Computed values

Task: estimate the r2SCAN result for a Na dopant on a Ga site in cubic ordered Ga0.875Al0.125As in F-43m (ordered-alloy host, Wyckoff position 24g, coordinated by 4 As atoms (mean bond length 2.46 Å)).
Answer: nearest-neighbour Na–As distance, charge state -1 2.64 angstrom and magnitude of the Na displacement from its lattice site for defect charge -1 0.47 angstrom